DFT results

At the PBEsol ΔSCF on r2SCAN+rVV10 geometries level, a surface Ru atom (bonded to 9 Ru, and to O of the adsorbate; 1.2 Å below the adsorbate-free surface's top heavy atom) beside intact adsorbed EtOH on Ru(0001), with a quarter layer of O in hcp hollows (2×2) (coverage 0.99 per nm²) shows a BE(Ru 3d5/2) relative to the Fermi edge with single-line experimental calibration of 279.76 eV and a ΔBE(Ru 3d5/2) vs. the substrate peak of -0.24 eV.
According to r2SCAN ΔSCF on r2SCAN+rVV10 geometries, a surface Ru atom (bonded to 6 Al and 4 Ru, and to C of the adsorbate; 0.1 Å above the adsorbate-free surface's top heavy atom; one of 2 alike) beside intact adsorbed thiophene on pristine RuAl (110) facet (coverage 1.00 per nm²) (remark: its lab check passed, but had no case like this; its calibration, in a metal, may not carry over; at best metastable, as a reacted form is lower) has a BE(Ru 3d5/2) relative to the Fermi edge with single-line experimental calibration of 278.83 eV.